Calculated properties

The etch step *MoBr3 + *Br → MoBr4(g) (the Mo is an adatom, and takes Br from the terrace) on Mo(110) with 0.9×10¹⁴ Br/cm² on its terrace (1.12 nm² cell) was studied in r²SCAN+rVV10 (remark: not checked against measurements; the open-shell product is less sure), where its desorption energy of the gaseous product from its lowest adsorbed form found equals 6.64 eV.

Within r²SCAN+rVV10, the etch step (*O)SiF3 + MeOH(g) → *OH + SiF3(OCH3)(g) (MeOH breaking the last Si-O back bond; once the site has reacted with 2 HF) on amorphous SiO₂ with a surface OH density of 4.1 nm⁻² (at the Si that starts bonded to F at 1.56, F at 1.57, F at 1.57 and O at 1.60 Å, whose 1.60 Å bond breaks, 1.45 nm² cell) (remark: not checked against measurements; a better way to the gas may need less; one patch of a glass that a learned potential made; one site of one small amorphous model; the surface is metastable, as it has a lower form) is found to have a desorption energy E_des of the volatile product of 0.68 eV.

Within RPBE//r²SCAN+rVV10, the reaction CH3* + H* → CH4(g) (recombinative desorption) at two neighbouring top atoms (Si-CH3 and Si-H) on (0001)-oriented 4H-SiC with an otherwise H-saturated surface (0.98 nm² cell) (remark: not checked against measurements; includes a rearrangement after desorption) is found to have an E_des of the gas-phase product of -0.58 eV.

The reaction H* + H* → H2(g) (recombinative desorption; both atoms leave one Ge atom) with both atoms from the first of two neighbouring top atoms that aren't dimerised (GeH-H and GeH-H) on H-covered Ge(001)-2×1, strained by −3.0% in its plane (2.41 nm² cell) was studied in HSE06-D3(BJ)//r²SCAN+rVV10 (remark: not checked against measurements; includes a rearrangement after desorption), where its desorption energy of the gas-phase product equals -0.13 eV.

The reaction H* + H* → H2(g) (recombinative desorption) at neighbouring atoms of two dimers in one row (Si-H and Sn-H) on otherwise uncovered silicon (001) surface with 2×1 periodicity (2.36 nm² cell) was studied in r²SCAN+rVV10 (remark: not checked against measurements; a state with two lone dangling bonds may have a lower, spin-polarized form; includes a rearrangement after desorption), where its desorption energy of the gas-phase product equals -0.17 eV.

Within RPBE//r²SCAN+rVV10, the etch step *Al + *NH2 + HI(g) → *Al-I + NH3(g) (HI turning NH2 into NH3) on AlN(0001) with 75% of the top-layer Al atoms terminated by NH₂ and 25% by NH₃ (1.00 nm² cell) (remark: not checked against measurements; a better way to the gas may need less; other bonds change too; the polar slab has an unscreened field) is found to have a desorption energy E_des of the volatile product of 0.90 eV.

The reaction O-H* + (O)2Hf(NMe2)2* → (O)3Hf(NMe2)* + HNMe2 (later ligand exchange; following O-H* + Hf(NMe2)4 → O-Hf(NMe2)3* + HNMe2 and then O-H* + O-Hf(NMe2)3* → (O)2Hf(NMe2)2* + HNMe2; the grafted Hf is bonded to four O of the surface) on hydroxylated monoclinic HfO2(-111), with 2.3 terminal OH and 2.3 bridging OH per nm² (1.31 nm² cell) was studied in HSE06-D3(BJ)//r²SCAN+rVV10 (remark: not checked against measurements; may be largely strain), where its desorption energy of the gas-phase product equals 1.76 eV.

The reaction GeH4(g) + Cl* → GeH3* + HCl(g) (exchange with a surface group; the two bonds swap partners) at a surface Si atom on Cl-terminated Si(110) (1.25 nm² cell) was studied in RPBE//r²SCAN+rVV10 (remark: not checked against measurements; includes a rearrangement after desorption; includes the strain of a crowded layer), where its desorption energy of the gas-phase product equals -3.17 eV.

The etch step *RuO3 + *F → RuO3F(g) (the Ru is an adatom, and takes F from the terrace) on Ru(0001) with 1.0×10¹⁴ F/cm² on its terrace (1.01 nm² cell) was studied in r²SCAN+rVV10 (remark: not checked against measurements; a structure isn't fully relaxed; other bonds change too; the open-shell product is less sure), where its desorption energy of the volatile product equals 5.79 eV and its desorption energy of the gaseous product from its lowest adsorbed form found equals 5.73 eV.

The etch step *Ir + *OH + HCl(g) → *Ir-Cl + H2O(g) (HCl turning OH into H2O; once the site has reacted with 1 HCl) on Ir(111), with a quarter layer of O in fcc hollows (2×2) (1.02 nm² cell) was studied in RPBE//r²SCAN+rVV10 (remark: not checked against measurements; a better way to the gas may need less), where its desorption energy of the volatile product equals 0.31 eV.

The etch step *Al + *OH + HF(g) → *Al-F + H2O(g) (HF turning OH into H2O; once the site has reacted with 1 HF) on adsorbate-free α-Al₂O₃(0001) (1.37 nm² cell) was studied in RPBE//r²SCAN+rVV10 (remark: not checked against measurements; a better way to the gas may need less; a surface atom is also pulled from its site), where its desorption energy of the volatile product equals 0.62 eV.

Within ωB97M-V//r²SCAN+rVV10, the reaction N-H* + Zr(NEtMe)4 → N-Zr(NEtMe)3* + HNEtMe (first ligand exchange) on NH₂/NH-terminated β-Si₃N₄(0001) (6.0 NH₂ nm⁻², 6.0 NH nm⁻²) (1.50 nm² cell) (remark: not checked against measurements; includes a rearrangement after desorption) is found to have a desorption energy of the gas-phase product of 0.01 eV.

Within RPBE//r²SCAN+rVV10, the etch step *WBr + *Br → WBr2(g) (the W is an adatom, and takes Br from the terrace) on W(110) with 3.5×10¹⁴ Br/cm² on its terrace (1.13 nm² cell) (remark: not checked against measurements; the open-shell product is less sure) is found to have a desorption energy of the volatile product of 5.50 eV.

Within r²SCAN+rVV10, the reaction H* + H* → H2(g) (recombinative desorption) at neighbouring atoms of two dimers in one row (Si-H and Si-H) on otherwise clean silicon (001)-2×1 surface with one arsenic atom just beneath the site (2.36 nm² cell) (remark: not checked against measurements; a bare dimer is flat rather than buckled in some state; includes a rearrangement after desorption) is found to have a desorption energy of the gas-phase product of -0.19 eV.

Within rev-vdW-DF2//r²SCAN+rVV10, the etch step *AlCl + *Cl → AlCl2(g) (the Al is an adatom, and takes Cl from the terrace) on Al(111) with 5.4×10¹⁴ Cl/cm² on its terrace (1.10 nm² cell) (remark: not checked against measurements; the open-shell product is less sure) is found to have a desorption energy of the volatile product of 2.16 eV.

The ligand transfer F* + TiCl4 → Cl* + TiFCl3, which hands Cl to a top Zn atom (originally bonded to 4 F and 1 O) on fluorinated wurtzite ZnO(10-10), with 11.9 F per nm² (1.34 nm² cell) was studied in HSE06-D3(BJ)//r²SCAN+rVV10 (remark: not checked against measurements; includes a rearrangement after desorption; the surface is metastable, as it has a lower form), where its desorption energy of the volatile product equals -0.18 eV.

The etch step *TiF2 + *O + HF(g) + HF(g) → *TiF2-F + *O-H + HF(g) (HF splitting its H-F bond over TiF2 and O, with a second HF as the proton's relay) on TiO₂(110) (rutile, fluorinated, terminal F: 5.2 nm⁻², bridging F: 5.2 nm⁻²) (at a site where one Ti atom starts bonded to O at 1.86, O at 1.90, O at 1.90, O at 2.02, F at 1.97, F at 1.97 Å, 1.15 nm² cell) was studied in RPBE//r²SCAN+rVV10 (remark: not checked against measurements; a better way to the gas may need less; sensitive to the slab's thickness; the surface is metastable, as it has a lower form), where its desorption energy of the volatile product equals -0.08 eV.

Within rev-vdW-DF2//r²SCAN+rVV10, the reaction H* + H* → H2(g) (recombinative desorption) at two neighbouring atoms of a step's edge (Ge-H and Ge-H) on H/Si(001)-(2×1) with unrebonded SB-type steps (4.73 nm² cell) (remark: not checked against measurements; a state with two lone dangling bonds may have a lower, spin-polarized form; includes a rearrangement after desorption; its electronic state is in doubt) is found to have a desorption energy of the gas-phase product of 0.10 eV.

The etch step *NbBr + *Br → NbBr2(g) (the Nb is an adatom, and takes Br from the terrace) on Nb(110) with 0.8×10¹⁴ Br/cm² on its terrace (1.23 nm² cell) was studied in RPBE//r²SCAN+rVV10 (remark: not checked against measurements; the open-shell product is less sure), where its desorption energy of the volatile product equals 4.19 eV.

Within RPBE//r²SCAN+rVV10, the etch step *NiCl + *Cl → NiCl2(g) (the Ni is an adatom, and takes Cl from the terrace) on NiAl(110) with 1.1 Cl per nm² on its terrace (0.92 nm² cell) (remark: not checked against measurements; a structure isn't fully relaxed; the open-shell product is less sure) is found to have a desorption energy of the volatile product of 1.81 eV.

The etch step *TiF + *F → TiF2(g) (the Ti is an adatom, and takes F from the terrace) on Ti(0001) with 7.6×10¹⁴ F/cm² on its terrace (1.19 nm² cell) was studied in r²SCAN+rVV10 (remark: not checked against measurements; its electronic state is in doubt; r2SCAN+rVV10's magnetism here may be an artefact; the open-shell product is less sure), where its desorption energy of the volatile product equals 3.90 eV and its desorption energy of the gaseous product from its lowest adsorbed form found equals 4.11 eV.

The etch step *OH + *OH → *O + H2O(g) (H2O forming from OH and a neighbouring OH; once the site has reacted with 2 HBr) on bare (1̄11) surface of monoclinic ZrO₂ (1.33 nm² cell) was studied in RPBE//r²SCAN+rVV10 (remark: not checked against measurements; a better way to the gas may need less), where its desorption energy of the volatile product equals 1.03 eV.